Crystal, Theory, Remark, Result
the reaction CH3CO* → CH2CO* + H* on Ru(0001), harmonic transition-state theory on rev-vdW-DF2, this method missed its lab check on barriers, log10(k_f/s⁻¹) at 200 °C 8.7; log10(k_f/s⁻¹) at 300 °C 9.2; log10(k_f/s⁻¹) at 400 °C 9.6; log10 of the backward rate constant in site⁻¹ s⁻¹ at 300 °C and unit coverages 7.3
conversion of surface-bound AlH₃Cl and MoO₂Cl into surface-bound MoHO₂Cl and AlH₂Cl on Mo(110), harmonic transition-state theory on optB88-vdW//rev-vdW-DF2, "the same calculation in rev-vdW-DF2 missed its lab check on barriers; a bond is so stretched that an adsorbate may be little more than its pieces; the barrier may be far too high, as the path may not begin at the reactant's lowest pose; the path may not begin at the reactant's pose; only an estimate, as no saddle converged", "log₁₀(k_1/s⁻¹), forward step, per site with θ = 1 for each adsorbed reactant, T = 200 °C 0.7; log₁₀(k_1/s⁻¹), forward step, per site with θ = 1 for each adsorbed reactant, T = 300 °C 2.8; log₁₀(k_1/s⁻¹), forward step, per site with θ = 1 for each adsorbed reactant, T = 400 °C 4.3"